r²SCAN gives IrSrNa2O4 in I-4m2 an absolute value of the nuclear quadrupole coupling constant of oxygen of 3.71 MHz and a highest O NQR frequency of 1.11 MHz.
r²SCAN gives Sn2Pd8S in Immm a bulk resistivity times mean free path along the axis where the product is largest of 54.9 ×10⁻¹⁶ Ω m².
r²SCAN gives Ti5Si2Sb2 in Cmce a volume-normalized absorption cross section of a small nanosphere in water (400–700 nm) of 14 μm²/μm³ and a volume-normalized absorption cross section of a small nanosphere in water (700–1350 nm) of 6.2 μm²/μm³.
r²SCAN predicts that Zr4Sn in Imma has a single-crystal elastic constant C44 of 20.0 GPa, a single-crystal elastic constant C55 of 51.6 GPa and a single-crystal elastic constant C66 of 42.6 GPa.
r2SCAN+rVV10 shifted to the HSE06 gap predicts that C16H10BrFO in P-1 has a calculated optical absorption onset relative to E_g of 0.02 eV, a photon energy at which the direct absorption coefficient reaches 10 μm⁻¹ of 3.03 eV, an optical absorption coefficient for vertical transitions at a wavelength of 589 nm of 0.00 per μm and an ideal solar conversion efficiency of a 0.5 micron thick PV cell without phonon-assisted absorption of 4.2 %.
r²SCAN predicts that Ca3RuC4 in C2/m has a Ru-site V_zz of -25.9 ×10²¹ V/m², an EFG asymmetry parameter η at the Ru site of 0.38, an absolute value of the nuclear quadrupole coupling constant of ruthenium of 288 MHz and a highest Ru NQR frequency of 84.1 MHz.
r²SCAN gives La2Au3Zn5 in Ibam a Zn 3d electron count per atom (filled states) of 10 and an occupied Zn 3d band center relative to the Fermi level of -7.46 eV.
r²SCAN gives Ir4YCaGe4 in P4/mmm a shear modulus G of 80.7 GPa, an elastic modulus of 205 GPa, a ν of 0.27, a density ρ of 11.1 g/cc, a bulk modulus B of 147 GPa and an A_U of 0.15.
r2SCAN+U gives Ti2CrF9 in C2 a m_e* (DOS) of 3.2 m_0, a conduction-band effective DOS at 300 K of 1.4e+20 cm^-3, an energy offset of the next same-spin conduction band of 0.13 eV, a ΔE from CBM to opposite-spin CBM of 0.06 eV, a hole effective mass m_h* of 11 m_0 and a hole density-of-states effective mass of 13 m_0.
r2SCAN+U gives NpSr2Rb2O6 in C2/m an E_f of -2.78 eV/atom.
r2SCAN+U gives Fe3O5B ludwigite in Pbam a B-site V_zz of 2.64 ×10²¹ V/m², an EFG asymmetry parameter η at the B site of 0.03, an absolute value of the nuclear quadrupole coupling constant of boron of 2.60 MHz and a highest B NQR frequency of 1.30 MHz.
r²SCAN gives UGeS in P4/nmm an E_f of -1.23 eV/atom.
r²SCAN gives Sc6Ge2TeS3 in C2/m a Te 5s electron count per atom (filled states) of 1.7, an occupied Te 5s band center relative to the Fermi level of -12.62 eV, a Te 5p electron count per atom (filled states) of 4.6, an occupied Te 5p band center relative to the Fermi level of -4.17 eV, a S 3p electron count per atom (filled states) of 4.8 and an occupied S 3p band center relative to the Fermi level of -5.11 eV.
r2SCAN+rVV10 predicts that Nd2LaNa3Te6 in C2/m has an energy separation between the two highest valence bands of 0.00 eV.
r²SCAN gives LiCu2Sn in P63/mmc a bare conduction-electron plasma energy E_p of 6.15 eV, a minimum unscreened plasma energy over polarizations of 6.00 eV, a ħω of the lowest plasmon of 13.86 eV, an α_s (opaque sample) of 44 %, a daylight transmittance of a 10 nm film of 42 % and a bandwidth of hyperbolic dispersion of 0.00 eV.
r2SCAN+rVV10 predicts that Rb2MgTiS4 in I-4 has a distance between the nearest titanium and sulfur atoms of 2.27 angstrom, a distance between the nearest magnesium and sulfur atoms of 2.43 angstrom and a distance between the nearest rubidium and sulfur atoms of 3.23 angstrom.